First-principles data

1. amorphous In-Ga oxide (In:Ga = 1:1), Ga atom (neighbours O at 1.85, 1.86, 1.86, 2.04 and 2.15 Å; nearest metal Ga at 2.94 Å; 2.53 Å from the defect) at interstitial H (charge +1; as a hydroxyl; nearest metals Ga at 2.5 Å, In at 2.6 Å, In at 2.9 Å, Ga at 3.1 Å and Ga at 3.2 Å): LAK ΔSCF on r2SCAN geometries (remark: not checked against measurements; a learned potential made the glass; without the cell's charged background, about 0.2 eV higher per unit of positive charge) core-level Ga 2p binding-energy shift (relative to its element's mean in the defect-free film) -0.01 eV
2. aluminum (Fm-3m), random substitution of aluminum by palladium, concentration of 2.9 per 100 host sites, no thermal vibrations, isotropic average: LDA + Kubo-Greenwood on PBEsol geometries residual resistivity 5.2 μΩ cm, residual resistivity per defect concentration 1.8 μΩ cm per % of sites
3. activated complex in the gas-phase protolytic reaction between GeCl<sub>2</sub>(OCH<sub>3</sub>)<sub>2</sub> and CH<sub>3</sub>OH that yields GeCl(OCH<sub>3</sub>)<sub>3</sub> and HCl, via the spin-singlet route: ωB97X-D3(BJ) H-Cl distance (forming bond) 1.66 Å, H-Cl Mayer bond order (forming bond) 0.41
4. HBr/anatase-TiO<sub>2</sub>(001), clean surface, molecular adsorption, coverage 0.78 nm⁻²: RPBE-D3//r2SCAN+rVV10 (remark: not checked against measurements; the real surface's reconstruction is left out; the surface is metastable, as it has a lower form; at best metastable, as a reacted form is lower in r2SCAN+rVV10; a bond of the surface opens) adsorption energy (negative if bound) -0.44 eV
5. clean MgO(100), one impact of a neutral 25 eV Ar atom, incident along the normal, aimed at a point 0.1 Å from the middle of the widest gap between the top atoms, on a line that passes 1.40 Å from O at the top and 1.45 Å from Mg at the top, slab at 0 K, depths below the host's highest atom, negative above it: r2SCAN molecular dynamics (remark: the total energy wasn't well conserved; one trajectory, not a mean) kinetic energy of the slab (at 37.1 fs) 10.73 eV, kinetic energy of the slab (at 80 fs) 4.79 eV, kinetic energy of the slab (at 129.6 fs) 7.64 eV, kinetic energy of the slab (at 149.4 fs) 6.34 eV, kinetic energy of the slab (at 158.6 fs) 5.97 eV, kinetic energy of the slab (at 176.8 fs) 7.10 eV
6. hydroxylated (1-102) surface of α-Al<sub>2</sub>O<sub>3</sub> with OH coverages of 4.1 nm⁻² (terminal) and 4.1 nm⁻² (bridging), surface Al atom (bonded to 5 O, and to Cl of the adsorbate; 1.6 Å below the adsorbate-free surface's top heavy atom) beside reacted SiCl4 (split into Cl3Si (on O) and Cl (on Al)), surface concentration Γ = 0.82 nm⁻²: HSE06 ΔSCF on r2SCAN+rVV10 geometries (remark: its lab check passed, but had no case like this; its calibration, in a metal, may not carry over; other products may be lower) core-level Al 2p3/2 binding energy (from the vacuum level of the adsorbate-free surface, calibrated to one measured line) 79.21 eV
7. non-crystalline InGaZnO<sub>4</sub> formed by cooling at 3 kelvin per picosecond, O atom (bonded to 2 Ga and 1 Zn; 3.09 Å from the defect) at an O vacancy with one H 2.2 Å away (charge -1; as H on metal; the missing O was bonded to 2 Ga and 1 Zn; the metals nearest to the vacant site are Ga at 1.6 Å, Ga at 1.6 Å, Zn at 2.1 Å, Ga at 3.2 Å and Zn at 3.4 Å): DFT-r2SCAN (remark: such values missed their lab check; a learned potential made the glass; metals trap two of the electrons, and in HSE06 such forms are almost never as stable as charge +1) quadrupole coupling C_Q of ¹⁷O 5.01 MHz, field-gradient asymmetry η 0.58
8. the reaction Al(CH3)ClI* → AlClI* + CH3* on Al/Cu-terminated θ-CuAl2(101): RPBE//rev-vdW-DF2 activation barrier from the adsorbed reactant 0.59 eV, energy of the transition state relative to the gas-phase reactant -0.11 eV
9. distorted, bare (100) slab of cubic TaN, C atom (bonded to 3 H and C; one of 4 alike) of intact adsorbed Hf(NEtMe)4, surface concentration Γ = 0.65 nm⁻²: PBEsol ΔSCF on r2SCAN+rVV10 geometries (remark: its lab check passed, but had no case like this; the thin slab distorts; the surface is metastable, as it has a lower form; the slab is probably too thin, so it may be 0.4 eV off; the hole is probably overscreened in this small cell; a charge-transfer final state, so the main line may lie higher) core-level C 1s binding energy (from the Fermi level, calibrated to one measured line) 286.38 eV
10. α-cristobalite SiO<sub>2</sub>(101) surface with 4.9 single silanol groups/nm², reaction O-H* + Al(OMe)3 → O-Al(OMe)2* + MeOH (first ligand exchange), simulation cell of area 1.63 nm²: transition-state theory on HSE06-D3(BJ)//r2SCAN+rVV10 with a ωB97M-V cluster correction (remark: r2SCAN+rVV10 missed its lab check on barriers) log10 of the rate constant of crossing the barrier in s⁻¹ (from the adsorbed state, 100 °C) 7.9, log10 of the rate constant of crossing the barrier in s⁻¹ (from the adsorbed state, 200 °C) 8.6, log10 of the rate constant of crossing the barrier in s⁻¹ (from the adsorbed state, 300 °C) 9.1, log10 of the rate constant of crossing the barrier in s⁻¹ (from the adsorbed state, 400 °C) 9.4
11. hydroxylated hexagonal La2O3(0001), with 10.0 OH per nm², surface O atom (bonded to 5 La; 3.3 Å below the adsorbate-free surface's top heavy atom) beside reacted XeF2 (split into Xe (with no bond to the surface) and 2 × F (on La)), coverage 0.83 per nm²: r2SCAN on r2SCAN+rVV10 geometries (remark: one of several forms of this termination; the surface is metastable, as it has a lower form; other products may be lower) Bader charge of O (ground state) -1.41 e
12. bare (0001)-oriented Ru, band of the antisymmetric C-H stretch of CH3 bonded to N (2 modes per cell) at the reacting site after the step NMe2* → MeN=CH2* + H* (earlier: NMe2 is adsorbed alone), simulation cell of 1.0 nm²: rev-vdW-DF2 (remark: such values missed their lab check in r2SCAN+rVV10; the product may have lower forms) harmonic wavenumber (intensity-weighted mean) 2936 cm-1